Calculated properties

Calculations on Zr4InGa [P4/mcc] with r2SCAN yield an EFG tensor eigenvalue Vzz for Zr of 7.89 ×10²¹ V/m², an asymmetry parameter of the electric field gradient at Zr of 0.29, an abs(CQ) for Zr of 33.6 MHz, a highest ν_NQR(Zr) of 9.91 MHz, an EFG tensor eigenvalue Vzz for In of 10.6 ×10²¹ V/m² and an asymmetry parameter of the electric field gradient at In of 0.00. Calculations on NiIrBi6 [C2/m] with r2SCAN+rVV10 yield an EFG tensor eigenvalue Vzz for Ni of 0.96 ×10²¹ V/m², an asymmetry parameter of the electric field gradient at Ni of 0.89, an abs(CQ) for Ni of 3.77 MHz and a highest ν_NQR(Ni) of 2.12 MHz. Calculations on BaPb(CO3)2 [C2/c] with r2SCAN yield an EFG tensor eigenvalue Vzz for Ba of -3.87 ×10²¹ V/m², an asymmetry parameter of the electric field gradient at Ba of 0.45, an abs(CQ) for Ba of 22.1 MHz, a highest ν_NQR(Ba) of 11.4 MHz, an EFG tensor eigenvalue Vzz for Pb of 4.22 ×10²¹ V/m² and an asymmetry parameter of the electric field gradient at Pb of 0.32. Calculations on C8H20Cu4N2O18P4 [P-1] with r2SCAN+rVV10 yield an EFG tensor eigenvalue Vzz for N of -6.92 ×10²¹ V/m², an asymmetry parameter of the electric field gradient at N of 0.43, an abs(CQ) for N of 3.42 MHz and a highest ν_NQR(N) of 2.93 MHz. Calculations on ScHf2InN [P4/mmm] with r2SCAN yield an EFG tensor eigenvalue Vzz for N of 1.21 ×10²¹ V/m², an asymmetry parameter of the electric field gradient at N of 0.00, an abs(CQ) for N of 0.600 MHz and a highest ν_NQR(N) of 0.450 MHz. Calculations on Hf4AlC2N [P63/mmc] with r2SCAN yield an EFG tensor eigenvalue Vzz for N of -0.66 ×10²¹ V/m², an asymmetry parameter of the electric field gradient at N of 0.00, an abs(CQ) for N of 0.328 MHz and a highest ν_NQR(N) of 0.246 MHz. With r2SCAN, we obtain for Ag4TeF10 [I4/m] an EFG tensor eigenvalue Vzz for Ag of -10.5 ×10²¹ V/m², an asymmetry parameter of the electric field gradient at Ag of 0.41, an EFG tensor eigenvalue Vzz for Te of 0.66 ×10²¹ V/m² and an asymmetry parameter of the electric field gradient at Te of 0.00. Calculations on Sr4RhCl3 [P2/c] with r2SCAN+rVV10 yield an EFG tensor eigenvalue Vzz for Rh of -8.66 ×10²¹ V/m² and an asymmetry parameter of the electric field gradient at Rh of 0.16. Calculations on Li5VO(PO4)2 [Ibam] with r2SCAN+U yield an EFG tensor eigenvalue Vzz for V of -7.01 ×10²¹ V/m², an asymmetry parameter of the electric field gradient at V of 0.68, an abs(CQ) for V of 8.82 MHz, a highest ν_NQR(V) of 1.80 MHz, an EFG tensor eigenvalue Vzz for P of 1.05 ×10²¹ V/m² and an asymmetry parameter of the electric field gradient at P of 0.89. Calculations on La2Ag4InGa3 [P-4m2] with r2SCAN yield an EFG tensor eigenvalue Vzz for La of 5.31 ×10²¹ V/m², an asymmetry parameter of the electric field gradient at La of 0.19, an abs(CQ) for La of 26.5 MHz, a highest ν_NQR(La) of 5.65 MHz, an EFG tensor eigenvalue Vzz for In of -9.34 ×10²¹ V/m² and an asymmetry parameter of the electric field gradient at In of 0.00. Calculations on NbC2H6SeCl5 [Cmc21] with r2SCAN+rVV10 yield an EFG tensor eigenvalue Vzz for Nb of 5.90 ×10²¹ V/m², an asymmetry parameter of the electric field gradient at Nb of 0.10, an abs(CQ) for Nb of 45.6 MHz, a highest ν_NQR(Nb) of 7.60 MHz, an EFG tensor eigenvalue Vzz for C of 3.33 ×10²¹ V/m² and an asymmetry parameter of the electric field gradient at C of 0.02. Calculations on SrYCuTe3 [Cmcm] with r2SCAN+rVV10 yield an EFG tensor eigenvalue Vzz for Sr of -2.44 ×10²¹ V/m², an asymmetry parameter of the electric field gradient at Sr of 0.44, an abs(CQ) for Sr of 18.0 MHz, a highest ν_NQR(Sr) of 2.96 MHz, an EFG tensor eigenvalue Vzz for Y of -0.73 ×10²¹ V/m² and an asymmetry parameter of the electric field gradient at Y of 0.63. Calculations on LiAc3Cr2O9 [C2] with r2SCAN+U yield an EFG tensor eigenvalue Vzz for Li of -0.039 ×10²¹ V/m², an asymmetry parameter of the electric field gradient at Li of 0.62, an abs(CQ) for Li of 0.038 MHz, a highest ν_NQR(Li) of 0.020 MHz, an EFG tensor eigenvalue Vzz for Cr of -8.31 ×10²¹ V/m² and an asymmetry parameter of the electric field gradient at Cr of 0.14. With r2SCAN, we obtain for Ta3AlC2 MAX phase an EFG tensor eigenvalue Vzz for Al of -3.98 ×10²¹ V/m², an asymmetry parameter of the electric field gradient at Al of 0.00, an abs(CQ) for Al of 14.1 MHz, a highest ν_NQR(Al) of 4.23 MHz, an EFG tensor eigenvalue Vzz for C of -0.16 ×10²¹ V/m² and an asymmetry parameter of the electric field gradient at C of 0.00. With r2SCAN, we obtain for Zr4AlC2P [P-6m2] an EFG tensor eigenvalue Vzz for Al of -5.33 ×10²¹ V/m², an asymmetry parameter of the electric field gradient at Al of 0.00, an abs(CQ) for Al of 18.9 MHz, a highest ν_NQR(Al) of 5.67 MHz, an EFG tensor eigenvalue Vzz for C of 0.22 ×10²¹ V/m² and an asymmetry parameter of the electric field gradient at C of 0.00. With r2SCAN, we obtain for MnCu4Au5 [P4/mmm] an EFG tensor eigenvalue Vzz for Mn of 0.22 ×10²¹ V/m², an asymmetry parameter of the electric field gradient at Mn of 0.00, an abs(CQ) for Mn of 1.78 MHz and a highest ν_NQR(Mn) of 0.535 MHz. Calculations on K2ZnBr4 [P21] with r2SCAN+rVV10 yield an EFG tensor eigenvalue Vzz for Zn of 0.76 ×10²¹ V/m², an asymmetry parameter of the electric field gradient at Zn of 0.40, an abs(CQ) for Zn of 2.24 MHz and a highest ν_NQR(Zn) of 0.651 MHz. With r2SCAN, we obtain for ZnSn4 [I4/mmm] an EFG tensor eigenvalue Vzz for Zn of 0.40 ×10²¹ V/m², an asymmetry parameter of the electric field gradient at Zn of 0.10, an abs(CQ) for Zn of 1.19 MHz, a highest ν_NQR(Zn) of 0.356 MHz, an EFG tensor eigenvalue Vzz for Sn of 1.03 ×10²¹ V/m² and an asymmetry parameter of the electric field gradient at Sn of 0.58. With r2SCAN+rVV10, we obtain for Na2PbCeBr8 [P2/m] an EFG tensor eigenvalue Vzz for Na of 0.58 ×10²¹ V/m², an asymmetry parameter of the electric field gradient at Na of 0.18, an abs(CQ) for Na of 1.46 MHz, a highest ν_NQR(Na) of 0.734 MHz, an EFG tensor eigenvalue Vzz for Pb of -31.3 ×10²¹ V/m² and an asymmetry parameter of the electric field gradient at Pb of 0.23. Calculations on KZn4(PO4)3 [Pccn] with r2SCAN yield an EFG tensor eigenvalue Vzz for K of -0.91 ×10²¹ V/m², an asymmetry parameter of the electric field gradient at K of 0.19, an abs(CQ) for K of 1.32 MHz and a highest ν_NQR(K) of 0.665 MHz. With r2SCAN, we obtain for LaRhGe [P21/c] an EFG tensor eigenvalue Vzz for La of 4.64 ×10²¹ V/m², an asymmetry parameter of the electric field gradient at La of 0.61, an abs(CQ) for La of 23.1 MHz, a highest ν_NQR(La) of 4.76 MHz, an EFG tensor eigenvalue Vzz for Rh of 17.4 ×10²¹ V/m² and an asymmetry parameter of the electric field gradient at Rh of 0.42. With r2SCAN, we obtain for TiW4 [C2/m] an EFG tensor eigenvalue Vzz for Ti of 1.98 ×10²¹ V/m², an asymmetry parameter of the electric field gradient at Ti of 0.19, an abs(CQ) for Ti of 11.8 MHz and a highest ν_NQR(Ti) of 2.52 MHz. With r2SCAN, we obtain for rhombohedral chromium(III) selenide an EFG tensor eigenvalue Vzz for Se of 7.45 ×10²¹ V/m² and an asymmetry parameter of the electric field gradient at Se of 0.19. With r2SCAN, we obtain for Sr2CoIn3 [P63/mmc] an EFG tensor eigenvalue Vzz for Sr of 3.26 ×10²¹ V/m², an asymmetry parameter of the electric field gradient at Sr of 0.00, an abs(CQ) for Sr of 24.0 MHz, a highest ν_NQR(Sr) of 4.01 MHz, an EFG tensor eigenvalue Vzz for Co of -1.96 ×10²¹ V/m² and an asymmetry parameter of the electric field gradient at Co of 0.04. Calculations on MgFeGeO4 [Imma] with r2SCAN+U yield an EFG tensor eigenvalue Vzz for Mg of 0.95 ×10²¹ V/m², an asymmetry parameter of the electric field gradient at Mg of 0.15, an abs(CQ) for Mg of 4.55 MHz, a highest ν_NQR(Mg) of 1.36 MHz, an EFG tensor eigenvalue Vzz for Fe of -17.0 ×10²¹ V/m² and an asymmetry parameter of the electric field gradient at Fe of 0.44. Calculations on C8H14CuN4O6 [P21] with r2SCAN+rVV10 yield an EFG tensor eigenvalue Vzz for Cu of -8.99 ×10²¹ V/m², an asymmetry parameter of the electric field gradient at Cu of 0.55, an abs(CQ) for Cu of 47.8 MHz and a highest ν_NQR(Cu) of 25.1 MHz. With r2SCAN+rVV10, we obtain for C8H14INO2Si [P21] an EFG tensor eigenvalue Vzz for N of -5.33 ×10²¹ V/m², an asymmetry parameter of the electric field gradient at N of 0.07, an abs(CQ) for N of 2.63 MHz, a highest ν_NQR(N) of 2.02 MHz, an EFG tensor eigenvalue Vzz for Si of 11.6 ×10²¹ V/m² and an asymmetry parameter of the electric field gradient at Si of 0.25. With r2SCAN, we obtain for Y6C3Te2 [C2/m] an EFG tensor eigenvalue Vzz for Te of 4.09 ×10²¹ V/m² and an asymmetry parameter of the electric field gradient at Te of 0.06. Calculations on Tl2TcI4Br2 [C2/m] with r2SCAN+rVV10 yield an EFG tensor eigenvalue Vzz for Tl of -5.11 ×10²¹ V/m², an asymmetry parameter of the electric field gradient at Tl of 0.54, an EFG tensor eigenvalue Vzz for Tc of -2.35 ×10²¹ V/m², an asymmetry parameter of the electric field gradient at Tc of 0.13, an abs(CQ) for Tc of 7.32 MHz and a highest ν_NQR(Tc) of 1.22 MHz. With r2SCAN+rVV10, we obtain for K3Ce2ZrSe6 [C2/m] an EFG tensor eigenvalue Vzz for Zr of 5.35 ×10²¹ V/m², an asymmetry parameter of the electric field gradient at Zr of 0.44, an abs(CQ) for Zr of 22.8 MHz and a highest ν_NQR(Zr) of 6.60 MHz. Calculations on Ca4Ga3Sn [Pmm2] with r2SCAN yield an EFG tensor eigenvalue Vzz for Sn of -7.15 ×10²¹ V/m² and an asymmetry parameter of the electric field gradient at Sn of 0.48. With r2SCAN, we obtain for Ti6Fe5Ge [Immm] an EFG tensor eigenvalue Vzz for Ge of 1.06 ×10²¹ V/m², an asymmetry parameter of the electric field gradient at Ge of 0.33, an abs(CQ) for Ge of 5.00 MHz and a highest ν_NQR(Ge) of 0.826 MHz.